{"compound": "NaAuI3", "space_group": "C2/m", "system": "(0 1 0) facet, 8.1 Å film", "method": "HSE", "surface energy γ [J/m^2]": 0.0}